Calculated properties

crystal & symmetry & system & theory & remark & result \\
\hline
cubic Pt7In & Fm-3m & Ga replacing In, 1 of 8 replaced & r2SCAN+SOC & - & density of states within about 0.4 eV of the Fermi level 0.990 states/eV per atom \\
cubic TiIr7 & Fm-3m & Ni replacing Ir (next to 10 Ir and 2 Ti), 1 of 28 replaced & DFT (r2SCAN) & - & density of states within about 0.4 eV of the Fermi level 0.708 states/eV per atom \\
tetragonal Mn2Fe5Ni7 & P4/mmm & Ag replacing Ni (site 2 of 4), dopant: Ag, 14.3% & optB88-vdW & - & density of states within about 0.4 eV of the Fermi level 1.027 states/eV per atom; spin polarisation near the Fermi level -3.99 %; largest spin moment on one atom 2.597 μB \\
LaYRh4Si4 & Cmmm & - & DFT (PBEsol) & - & density of states within about 0.4 eV of the Fermi level 0.470 states/eV per atom \\
rhombohedral CaY2Cu2Al7 & R-3m & Ga replacing Al (6-fold site), 1 of 28 replaced & DFT (PBEsol) & - & density of states within about 0.4 eV of the Fermi level 0.406 states/eV per atom \\
HfCo2Ga & P63/mmc & - & DFT (r2SCAN) & - & density of states within about 0.4 eV of the Fermi level 1.117 states/eV per atom \\
NiAs-type IrSn & P63/mmc & Zr substituting for Sn, 12.5% Zr & r2SCAN-L & - & density of states within about 0.4 eV of the Fermi level 0.470 states/eV per atom \\
hexagonal La2PdAs2 & P63/mmc & neutral La-on-Pd antisite defect, 30-atom supercell & N12 & - & density of states within about 0.4 eV of the Fermi level 0.416 states/eV per atom \\
LaNi4Zn2 & I4/mmm & - & DFT (PBEsol) & - & density of states within about 0.4 eV of the Fermi level 0.877 states/eV per atom \\
A15 Ta3Au & Pm-3n & Sc replacing Ta, 1 of 24 replaced & DFT (PBEsol) & - & density of states within about 0.4 eV of the Fermi level 1.050 states/eV per atom \\
hcp aluminum & P63/mmc & Ga substitutional, 1 of 48 replaced & DFT (PBEsol) & - & density of states within about 0.4 eV of the Fermi level 0.443 states/eV per atom \\
rhombohedral SnGe6 & R-3m & neutral H interstitial defect, 42-atom supercell & DFT (PBEsol) & - & density of states within about 0.4 eV of the Fermi level 0.119 states/eV per atom \\
tetragonal Pt4AgTe8 & I-4m2 & P replacing Te (4-fold site), 1 of 16 replaced & OFR2 & - & density of states within about 0.4 eV of the Fermi level 0.362 states/eV per atom \\
trigonal Zr2Pt3Se10 & P-3m1 & As replacing Se (site 4 of 5), 1 of 30 replaced & r2SCAN+rVV10 & - & density of states within about 0.4 eV of the Fermi level 0.143 states/eV per atom \\
orthorhombic La2Rh2Au & Cmmm & neutral Au-on-Rh antisite defect, 25-atom supercell & DFT (r2SCAN) & - & density of states within about 0.4 eV of the Fermi level 0.614 states/eV per atom \\
rhombohedral Hf6O & R-3 & - & HSE12s & - & density of states within about 0.4 eV of the Fermi level 0.374 states/eV per atom \\
monoclinic La4SnAsS2 & P2/m & Si replacing As, 1 of 4 replaced & hybrid DFT (HSE06) & - & density of states within about 0.4 eV of the Fermi level 0.246 states/eV per atom \\
tetragonal NbVRh2In & I4mm & - & vdW-DF-cx & doubtful: the average over energy may be far from the value at the Fermi level itself, and can even change the other way & density of states within about 0.4 eV of the Fermi level 0.828 states/eV per atom \\
rhombohedral Sc4AgZnGa2 & R-3m & Ti replacing Sc (8-fold site), 1 of 16 replaced & DFT (r2SCAN) & - & density of states within about 0.4 eV of the Fermi level 0.601 states/eV per atom; spin polarisation near the Fermi level 0.08 %; largest spin moment on one atom 1.338 μB \\
monoclinic Ga3AlN2As2 & Cm & neutral Al interstitial, 32-atom supercell & hybrid DFT (HSE06) & - & density of states within about 0.4 eV of the Fermi level 0.091 states/eV per atom \\
monoclinic Ta2Nb4As3P3 & Cm & Ge replacing P (next to 5 Nb and 1 Ta), 1 of 9 replaced & r2SCAN+rVV10+SOC & - & density of states within about 0.4 eV of the Fermi level 0.267 states/eV per atom \\
V6MnCo & P4/mmm & Ga substituting for Co, 1 in 4 & v2-sregTM & - & density of states within about 0.4 eV of the Fermi level 0.993 states/eV per atom \\
tetragonal CaMg2Pd9 & P4/mmm & - & DFT (PBEsol) & - & density of states within about 0.4 eV of the Fermi level 0.827 states/eV per atom \\
La2Y4Sn3O2 & I4/mmm & neutral O vacancy, 33-atom cell & DFT (r2SCAN) & doubtful: the average over energy may be far from the value at the Fermi level itself, and can even change the other way & density of states within about 0.4 eV of the Fermi level 0.593 states/eV per atom \\
hexagonal FeCo6P4 & P-6m2 & neutral P-site vacancy (6-fold site), 33-atom supercell & DFT (PBEsol) & not the ground state & density of states within about 0.4 eV of the Fermi level 0.793 states/eV per atom; spin polarisation near the Fermi level -33.95 %; net spin moment of the cell 11.37 μB; largest spin moment on one atom 2.804 μB \\
trigonal BaIrGaO6 & P312 & neutral H interstitial defect, 27-atom supercell & hybrid DFT (HSE06) & - & density of states within about 0.4 eV of the Fermi level 0.194 states/eV per atom \\
Ag2SnGeTe4 & Fmm2 & neutral Sn vacancy, 32-atom cell & HSE12s & - & density of states within about 0.4 eV of the Fermi level 0.328 states/eV per atom \\
tetragonal Ba2CaAu & P4/mmm & neutral Ca interstitial, 32-atom supercell & DFT (r2SCAN) & - & density of states within about 0.4 eV of the Fermi level 0.977 states/eV per atom \\
Mg3ZrIr4 & P4/mmm & - & MS-B86bl & - & density of states within about 0.4 eV of the Fermi level 0.428 states/eV per atom \\
WNi3 & I4/mmm & - & hybrid DFT (HSE06) & - & density of states within about 0.4 eV of the Fermi level 0.487 states/eV per atom \\
monoclinic PdNi3GeSi3 & Pm & neutral Pd-site vacancy, 32-atom supercell & DFT (PBEsol) & - & density of states within about 0.4 eV of the Fermi level 0.306 states/eV per atom \\
Pd5SnTe2 & - & 2D sheet & SOGGA & - & density of states within about 0.4 eV of the Fermi level 0.459 states/eV per atom \\